Computed values

## otherwise H-covered Si(001)-2×1, reaction CH3* + H* → CH4(g) (recombinative desorption) at facing atoms of two dimer rows (Si-CH3 and Ge-H), 2.36 nm² cell
r2SCAN+rVV10 results
saddle-point distance R(C···H) of the bond formed in the reaction: 1.39 Å
saddle-point distance R(Si···C) of the bond broken in the reaction: 2.48 Å
saddle-point distance R(Ge···H) of the bond broken in the reaction: 1.84 Å
TS imaginary frequency (lower bound): 986 cm-1

## hydrogen-terminated Si(111) surface, reaction CH3(g) + H* → CH4(g) (abstraction by a radical) at a surface Si atom, 1.15 nm² cell
r2SCAN+rVV10 results
R(C-H) in the transition-state geometry, new bond: 1.87 Å
transition-state interatomic distance of the Si–H bond broken in the reaction: 1.55 Å
lower bound on the TS imaginary frequency: 237 cm-1